DFT results

According to hybrid DFT (HSE06), trigonal SrCuAtO₆ (space group No. 149) has a calculated bandgap of 2.8 eV.